Ga2Al5As5P2 in R3m, no. 160 by PBEsol => single-crystal elastic constant C13 38.61 GPa, single-crystal elastic constant C33 149.8 GPa, single-crystal elastic constant C44 37.11 GPa, νH 0.262, calculated Vickers hardness (empirical relation) 6.391 GPa, longitudinal sound speed in the polycrystalline material 5.863 km s⁻¹
WRu2Si in P4/mmm by PBEsol => single-crystal elastic constant C13 238.6 GPa, single-crystal elastic constant C33 448.7 GPa, single-crystal elastic constant C44 164.0 GPa, Drude ħω_p (rms average over x, y and z) 6.243 eV, ab-plane unscreened plasma frequency 7.039 eV, ωp ∥ c 4.223 eV
RbNaHgF6 in P312, no. 149 by PBEsol (remark: doubtful: the cell is unstable against strain in DFT) => single-crystal elastic constant C13 14.68 GPa, single-crystal elastic constant C33 22.11 GPa, single-crystal elastic constant C44 10.32 GPa, VRH shear modulus G 6.68 GPa, aggregate Young's modulus Y (VRH) 18.09 GPa, νH 0.355
Mo2PtRh in P4/mmm, no. 123 by PBEsol => single-crystal elastic constant C13 200.9 GPa, single-crystal elastic constant C33 506.8 GPa, single-crystal elastic constant C44 205.5 GPa, Drude ħω_p (rms average over x, y and z) 6.601 eV, ab-plane unscreened plasma frequency 7.065 eV, ωp ∥ c 5.559 eV
V2AuCu in P4mm, no. 99 by PBEsol => single-crystal elastic constant C13 148.4 GPa, single-crystal elastic constant C33 279.5 GPa, single-crystal elastic constant C44 73.24 GPa, Drude ħω_p (rms average over x, y and z) 4.288 eV, ab-plane unscreened plasma frequency 4.563 eV, ωp ∥ c 3.677 eV
Cd4Zn2S3Se3 in P3m1, no. 156 by r2SCAN => single-crystal elastic constant C13 41.67 GPa, single-crystal elastic constant C33 107.7 GPa, single-crystal elastic constant C44 15.65 GPa, νH 0.356, longitudinal sound speed in the polycrystalline material 4.072 km s⁻¹, transverse elastic wave velocity in the polycrystal 1.927 km s⁻¹
Ti2WRh in P4/mmm, no. 123 by HSE06 => single-crystal elastic constant C13 139.7 GPa, single-crystal elastic constant C33 350.8 GPa, single-crystal elastic constant C44 88.56 GPa, νH 0.331, longitudinal sound speed in the polycrystalline material 5.556 km s⁻¹, transverse elastic wave velocity in the polycrystal 2.793 km s⁻¹
Cd6S5Se in P3m1, no. 156 by PBEsol => single-crystal elastic constant C13 42.84 GPa, single-crystal elastic constant C33 93.67 GPa, single-crystal elastic constant C44 14.66 GPa, νH 0.368, longitudinal sound speed in the polycrystalline material 4.056 km s⁻¹, transverse elastic wave velocity in the polycrystal 1.851 km s⁻¹
CdLaAg2 in R-3m, no. 166 by PBEsol => single-crystal elastic constant C13 55.57 GPa, single-crystal elastic constant C33 59.44 GPa, single-crystal elastic constant C44 24.16 GPa, νH 0.355, longitudinal sound speed in the polycrystalline material 3.294 km s⁻¹, transverse elastic wave velocity in the polycrystal 1.562 km s⁻¹
ZrSi5N8 in R-3m, no. 166 by PBEsol => single-crystal elastic constant C13 120.0 GPa, single-crystal elastic constant C33 497.5 GPa, single-crystal elastic constant C44 171.1 GPa, νH 0.216, longitudinal sound speed in the polycrystalline material 10.66 km s⁻¹, transverse elastic wave velocity in the polycrystal 6.415 km s⁻¹
CaZnSe2 in R-3m, no. 166 by HSE06 => single-crystal elastic constant C13 38.70 GPa, single-crystal elastic constant C33 110.9 GPa, single-crystal elastic constant C44 21.63 GPa, νH 0.377, longitudinal sound speed in the polycrystalline material 4.171 km s⁻¹, transverse elastic wave velocity in the polycrystal 1.852 km s⁻¹
NbCo5 in P-62m, no. 189 by PBEsol => single-crystal elastic constant C13 150.2 GPa, single-crystal elastic constant C33 453.3 GPa, single-crystal elastic constant C44 107.0 GPa, maximum local spin moment 0.980 μB, νH 0.310, longitudinal sound speed in the polycrystalline material 6.333 km s⁻¹
Lu5YO9 in P3m1 by PBEsol => single-crystal elastic constant C13 109.1 GPa, single-crystal elastic constant C33 196.1 GPa, single-crystal elastic constant C44 88.17 GPa, νH 0.364, longitudinal sound speed in the polycrystalline material 4.814 km s⁻¹, transverse elastic wave velocity in the polycrystal 2.227 km s⁻¹
Cs2SiCl5Br in I4mm by PBEsol => single-crystal elastic constant C13 7.83 GPa, single-crystal elastic constant C33 16.17 GPa, single-crystal elastic constant C44 7.06 GPa, νH 0.269, longitudinal sound speed in the polycrystalline material 2.389 km s⁻¹, transverse elastic wave velocity in the polycrystal 1.343 km s⁻¹
RbCuS in P63/mmc by PBEsol => single-crystal elastic constant C13 17.12 GPa, single-crystal elastic constant C33 66.56 GPa, single-crystal elastic constant C44 19.79 GPa, νH 0.249, longitudinal sound speed in the polycrystalline material 4.360 km s⁻¹, transverse elastic wave velocity in the polycrystal 2.521 km s⁻¹
LuCoH6 in R-3m, no. 166 by GAM => single-crystal elastic constant C13 32.36 GPa, single-crystal elastic constant C33 120.0 GPa, single-crystal elastic constant C44 27.68 GPa, νH 0.258, longitudinal sound speed in the polycrystalline material 4.372 km s⁻¹, transverse elastic wave velocity in the polycrystal 2.498 km s⁻¹
ZnIn2PbCl6 in R3 by PBEsol => single-crystal elastic constant C13 21.86 GPa, single-crystal elastic constant C33 20.22 GPa, single-crystal elastic constant C44 6.21 GPa, νH 0.414, longitudinal sound speed in the polycrystalline material 2.668 km s⁻¹, transverse elastic wave velocity in the polycrystal 1.024 km s⁻¹
TiLi2 in P6/mmm, no. 191 by HSE06 => single-crystal elastic constant C13 14.89 GPa, single-crystal elastic constant C33 112.5 GPa, single-crystal elastic constant C44 9.76 GPa, νH 0.278, longitudinal sound speed in the polycrystalline material 5.614 km s⁻¹, transverse elastic wave velocity in the polycrystal 3.112 km s⁻¹
YHfRuAg in P4mm, no. 99 by PBEsol => single-crystal elastic constant C13 90.88 GPa, single-crystal elastic constant C33 147.6 GPa, single-crystal elastic constant C44 45.03 GPa, Drude ħω_p (rms average over x, y and z) 4.546 eV, ab-plane unscreened plasma frequency 4.569 eV, ωp ∥ c 4.500 eV
InAl2As2Sb in P3m1, no. 156 by PBEsol+D3(BJ) => single-crystal elastic constant C13 37.10 GPa, single-crystal elastic constant C33 121.3 GPa, single-crystal elastic constant C44 26.53 GPa, νH 0.293, calculated Vickers hardness (empirical relation) 4.663 GPa, longitudinal sound speed in the polycrystalline material 4.728 km s⁻¹
MgCdZn3S5 in R3m by PBEsol => single-crystal elastic constant C13 45.43 GPa, single-crystal elastic constant C33 126.8 GPa, single-crystal elastic constant C44 20.69 GPa, νH 0.337, longitudinal sound speed in the polycrystalline material 5.124 km s⁻¹, transverse elastic wave velocity in the polycrystal 2.543 km s⁻¹
RuPt2 in P-3m1, no. 164 by r2SCAN => single-crystal elastic constant C13 192.9 GPa, single-crystal elastic constant C33 472.0 GPa, single-crystal elastic constant C44 101.8 GPa, νH 0.330, longitudinal sound speed in the polycrystalline material 4.877 km s⁻¹, transverse elastic wave velocity in the polycrystal 2.458 km s⁻¹
CsLuTe2 in R-3m, no. 166 by PBEsol => single-crystal elastic constant C13 19.76 GPa, single-crystal elastic constant C33 60.29 GPa, single-crystal elastic constant C44 21.25 GPa, νH 0.250, longitudinal sound speed in the polycrystalline material 2.933 km s⁻¹, transverse elastic wave velocity in the polycrystal 1.693 km s⁻¹
Co4Zn in I4/m, no. 87 by PBEsol => single-crystal elastic constant C13 178.5 GPa, single-crystal elastic constant C33 269.0 GPa, single-crystal elastic constant C44 132.8 GPa, maximum local spin moment 1.539 μB, νH 0.319, longitudinal sound speed in the polycrystalline material 5.931 km s⁻¹